Calculated properties

Within rev-vdW-DF2//r²SCAN+rVV10, the reaction Ge2H6(g) → GeH3* + GeH3* (dissociative adsorption) at the two atoms of one dimer (bare Si and bare Si) on H-precovered Si(001)-(2×1), reaction site excepted, with one C atom as the nearest non-bonded top-layer neighbour of like type (2.36 nm² cell) (remark: r2SCAN+rVV10 missed its lab check on barriers; a lower path may exist; other bonds change too; the product isn't quite the equation's) is found to have a reverse barrier of 1.38 eV.

ordinary Si–O bond in the vicinity of the interface of amorphous La2O3 on amorphous SiO2 (2.7 Å into the amorphous SiO2 from interface 1, total charge 0, reaction: Si-O + a free H atom → Si• + H-O) was studied in r²SCAN+rVV10 (remark: one path at one site in one model; an end point may not be fully relaxed; may include a change elsewhere in the stack; more than one step, with one saddle converged; not checked against measurements), where its reverse barrier equals 0.28 eV.

the •Si≡O3 defect near the interface of SiO2 on Si-strained Si0.75Ge0.25(110) (4.3 Å into the amorphous SiO2 from interface 2, total charge 0, reaction: Si• + H2 → Si-H + H) was studied in HISS (remark: one path at one site in one model; the products have a lower arrangement; the same calculation in HSE06 missed its lab check), where its reverse barrier equals 0.15 eV.

Within RPBE//r²SCAN+rVV10, the reaction O-H* + SiH3(NiPr2) → O-SiH3* + HNiPr2 (first ligand exchange) on Ge(100)-(2×1), with one OH and one H on each dimer, and every OH on the same side of the row (1.28 nm² cell) (remark: r2SCAN+rVV10 missed its lab check on barriers; a higher saddle may lie on the way; the by-product is still bonded) is found to have a reverse barrier (from the adsorbed products) of 0.38 eV.

The etch step *Al + *OH + HCl(g) + H2O(g) → *Al-Cl + H2O(g) + H2O(g) (HCl turning OH into H2O, with H2O as the proton's relay) on hydroxylated α-Al2O3(0001) surface (15.3 bridging OH/nm²) (1.37 nm² cell) was studied in HSE06-D3(BJ)//r²SCAN+rVV10 (remark: not checked against measurements; a barrierless path may exist; a higher saddle may lie on the way; a lower path may exist; the saddle covers only a later part of the step; the saddle covers only part of the step; the saddle may be that of another motion), where its reverse barrier (from the adsorbed products) equals 0.44 eV.

The etch step *WBr + *Br → WBr2(g) (the W is an adatom, and takes Br from the terrace) on (110) surface of tungsten carrying 0.9 Br per nm² on the terrace (1.13 nm² cell) was studied in r²SCAN+rVV10 (remark: not checked against measurements; a higher saddle may lie on the way), where its reverse barrier (from the adsorbed products) equals 0.44 eV.

The etch step *In + *OH + HF(g) + HF(g) → *In-F + HF(g) + H2O(g) (HF turning OH into H2O, with a second HF as the proton's relay, with its F going to In) on amorphous InGaZnO4 with 6.9 OH per nm² (1.16 nm² cell) was studied in HSE06-D3(BJ)//r²SCAN+rVV10 (remark: not checked against measurements; a higher saddle may lie on the way; one patch of a glass that a learned potential made; the saddle covers only a later part of the step; the saddle covers only part of the step; the surface is metastable, as it has a lower form), where its reverse barrier (from the adsorbed products) equals 0.05 eV.

Within rev-vdW-DF2//r²SCAN+rVV10, the etch step *MgF + HF(g) → *MgF-F + H (on 1 O) (HF splitting its H-F bond; once the site has reacted with 1 HF) on (100) face of MgO with no preadsorbed species (1.41 nm² cell) (remark: not checked against measurements; a lower path may exist; the product isn't quite the equation's; the saddle may be that of another motion) is found to have a reverse barrier (from the adsorbed state) of 0.53 eV.

Si DB with Si_2O backbonding near the HfO2/Si(001) interface (0.4 Å into the Si from interface 1, the upper (001) face of Si against HfO2, total charge 0, reaction: Si• + HF → Si-F + H) was studied in DFT-HSE06 (remark: one path at one site in one model; the released atom ends up bonded, not free; an end point may not be fully relaxed; more than one step, with one saddle converged; not checked against measurements), where its reverse barrier equals 1.24 eV.

The reaction SiMe3(NMe2) → SiMe3* + NMe2* (dissociative adsorption) on bare rutile SnO2(110) (1.29 nm² cell) was studied in HSE06-D3(BJ)//r²SCAN+rVV10 (remark: r2SCAN+rVV10 missed its lab check on barriers; a spin crossing wasn't calculated; charge probably enters the slab's conduction band, so it's sensitive to the k-mesh and method; its electronic state is in doubt; sensitive to the slab's thickness; the path was followed in a higher electronic state), where its reverse barrier equals 1.62 eV.

oxygen vacancy near the a-SiO2/a-InGaZnO4 interface (model 2) (0.5 Å into the amorphous InGaZnO4 from interface 1, total charge +2, reaction: H in the O vacancy + H on a nearby anion → the vacancy + H2) was studied in DFT-HSE06 (remark: one path at one site in one model; an end point may not be fully relaxed; not checked against measurements), where its reverse barrier equals 0.77 eV.

an In dangling-bond defect (two In–P back bonds, one In–O) in the interfacial region of Al2O3 on In-terminated InP(001) (0.4 Å into the InP from interface 2, the lower cation-terminated (001) face of InP against Al2O3, total charge 0, reaction: In-H → bare In + H in a nearby bond) was studied in DFT-HSE06 (remark: one path at one site in one model; the bonds that change differ from those named; the products have a lower arrangement; not checked against measurements), where its reverse barrier equals 0.88 eV and its reaction energy (final less initial state) equals 0.33 eV.

Within r²SCAN+rVV10, a threefold-coordinated Si atom (O_3≡Si•) near the interface of SiO2 on polar 4H-SiC faces (4.6 Å into the amorphous SiO2 from interface 1, the Si face, (0001), of 4H-SiC against SiO2, total charge 0, reaction: Si• + HF → Si-F + H) (remark: one path at one site in one model; the released atom ends up bonded, not free; an end point may not be fully relaxed; more than one step, with one saddle converged; not checked against measurements) is found to have a reverse barrier of 4.13 eV.

Within r²SCAN+rVV10, the etch step (*Si)2(*SiCl)SiCl + Br2(g) → (*Si)2SiBrCl + *SiBrCl (Br2 breaking the Si-Si dimer bond) on Si(100)-(2×1), with one Cl on each dimer atom (1.18 nm² cell) (remark: this method missed its lab check on barriers; a ligand bridges two atoms, which the equation doesn't show; a lower path may exist) is found to have a reverse barrier of 1.10 eV.

Within HISS, a Ge dangling bond back-bonded to three Ge atoms near the Al2O3/Ge(001) interface (0.7 Å into the Ge from interface 1, the upper (001) face of Ge against Al2O3, total charge +1, reaction: among the atoms of Ge-H + H in a bond of the channel, a step that breaks Ge-Ge, Ge-H, Ge-O and Ge-H and forms Ge-Ge, Ge-O and O-H) (remark: one path at one site in one model; a more direct path may be much lower; an end point may not be fully relaxed; more than one step, with one saddle converged; the path dips below its end; not checked against measurements) is found to have a reverse barrier of 1.98 eV.

The etch step (*O)2SiF2 + ClF3(g) → (*O)SiF3 + *OClF2 (ClF3 breaking the Si-O back bond) on α-quartz SiO2(0001) with 9.7 F per nm² (1.44 nm² cell) was studied in ωB97M-V//r²SCAN+rVV10 with a CCSD(T) cluster correction (remark: r2SCAN+rVV10 missed its lab check on barriers; a lower path may exist; other bonds change too), where its reverse barrier equals 0.71 eV.